{"compound": "ordered Sn₀.₂₅Ge₀.₇₅S₀.₂₅Se₀.₇₅", "space_group": "Pm", "system": "neutral S_{Ge} (site 2 of 3), vs. pure elements, 32 atoms/cell", "method": "rVV10", "formation energy [eV]": 1.48}
{"compound": "ordered In₀.₂₅Ga₀.₇₅As", "space_group": "P4̄3m", "lab value": "In0.25Ga0.75As (alloy, F-43m): band gap 1.18 eV (film, strained on GaAs, optical measurement)", "method": "HSE06@PBE", "calculated band gap [eV]": 0.79}
{"compound": "wurtzite CdTe(112̄0)", "system": "film 11.5 angstroms in thickness", "lab value": "CdTe (F-43m): ionisation energy 5.7 eV", "method": "optB88-vdW", "ionization potential [eV]": 5.50}
{"compound": "Al₂In₂N₃P", "space_group": "Pmm2", "system": "Mg_{Al} (next to 2 N), substitution level 1/8", "method": "PBEsol", "substitution energy [eV]": 0.42}
{"compound": "HfPtSi2", "space_group": "Pmn21", "system": "(100) surface, 8.2 Å film", "method": "AM05", "surface energy [J/m2]": 1.41}
{"compound": "ordered BiSbSe₁.₅Te₁.₅", "space_group": "Cm", "method": "PBE+D3", "remark": "doubtful: the gap is so narrow that the bands may be inverted", "electron effective mass [m_e]": 0.18}
{"compound": "wurtzite CdS", "space_group": "P63mc", "lab value": "a = 4.135, c = 6.749 Å (wurtzite, 298 K)", "method": "PBE", "lattice constant a [Å]": 4.200, "lattice constant c [Å]": 6.836}
{"compound": "alpha-Sb₂Te₃", "system": "neutral Sbᵢ, 35-atom supercell, Sb-rich conditions", "method": "r2SCAN+rVV10", "remark": "doubtful: it includes the strain energy of another functional's geometry", "formation energy [eV]": 2.17}